Computed values

formula; symmetry; case; theory; remark; result
4H-SiC:Tl (P63mc, [Tl] = 1.3×10²¹ cm⁻³, 2.78% of C sites); -; periodic neutral impurity centers of 3m symmetry, hexagonal site with a first shell of 4 Si, pristine r2SCAN lattice vectors, non-SOC calculation; HSE06 on r2SCAN geometries; "not checked against measurements; another form is close in energy, and other methods may prefer it"; computed change in the band gap on doping (between the host-like band edges) 0.202 eV
initially bare W(110), then modified (added O: 3.5 per nm²); -; recoil ejection of W from the surface, kick along the outward normal to the W atom, which has 10 W-W and 1 W-O bonds to the surface and lies 1.15 Å below the highest atom, 0.85 nm² cell at 0 K, one trajectory after a recoil of 12.17 eV; r2SCAN molecular dynamics; -; "rise of the W (at 155.31 fs) 3.52 Å; rise of the W (at 209.31 fs) 4.02 Å; rise of the W (at 275.31 fs) 4.52 Å"
monoclinic hafnia; P21/c, #14; Sr–Ba defect pair (Sr_Hf–Ba_Hf), charge-state-specific ground-state geometry; r2SCAN; not checked against measurements; "relaxation volume (charge -2, Fermi level at the valence band top) 31.0 Å³; relaxation volume (charge -2, Fermi level at the conduction band bottom) 29.2 Å³; slope of the formation energy with tensile biaxial strain in the (001) plane (charge -2, Fermi level at the valence band top) -574 meV/%; slope of the formation energy with tensile strain under uniaxial stress along [100] (charge -2, Fermi level at the valence band top) -305 meV/%"
SiO2/Si3N4 interface; -; "N atom (bonded to 3 Si at 1.70 to 1.76 Å; 2.9 Å from the defect's centre; 6.2 Å into the amorphous Si3N4 from the other interface) at an N vacancy (charge 0; spin moment 1 μB; 6.2 Å into the amorphous Si3N4 from the interface) in a stack"; HSE06; one small model of the interface; intrinsic-atomic-orbital (IAO) charge of N (ground state) -1.13 e
amorphous indium-zinc oxide (1:1 In:Zn); -; "O atom (bonded to 1 In and 3 Zn; 2.64 Å from the defect) at an O vacancy (charge 0; the missing O was bonded to 2 In and 2 Zn; nearest metals In at 1.4 Å, Zn at 1.7 Å, In at 2.6 Å, Zn at 2.7 Å and Zn at 3.0 Å)"; r2SCAN; "such values missed their lab check; a learned potential made the glass; it may ionize in a larger cell"; "quadrupole coupling C_Q of ¹⁷O -1.96 MHz; field-gradient asymmetry η 0.28"
monoclinic ZrO2; P21/c; Cd on Zr's site, net spin 2 μB at charge +2 and 1 μB at charge +1; HSE06; "the same atoms are lower as another defect; the carrier changes its orbital on the way; the host also self-traps holes; from an extrapolated curve; such barriers missed their lab check, and real ones can be far lower"; "classical capture barrier from the configuration-coordinate curves (hole capture at charge +1) 0.14 eV; Marcus capture barrier (hole capture at charge +1) 0.14 eV"
In3AlAs4; P-43m; Pb on Al's site, an ordered alloy, with the pure elements as reservoirs; r2SCAN+rVV10 with HSE06 band edges; not checked against measurements; "formation energy with Fermi level in mid gap 1.50 eV; most stable charge with Fermi level in mid gap 1 e"
wurtzite beryllium oxide; P6₃mc, no. 186; silver dopant on a beryllium site; DD-RSH-CAM; -; "distance from the Ag atom to its nearest neighbour, O (charge 0) 1.98 Å; displacement of the Ag atom from the lattice site (charge 0) 0.08 Å; distance from the Ag atom to its nearest neighbour, O (charge -1) 2.07 Å; displacement of the Ag atom from the lattice site (charge -1) 0.06 Å; distance from the Ag atom to its nearest neighbour, O (charge -3) 2.10 Å; displacement of the Ag atom from the lattice site (charge -3) 0.11 Å"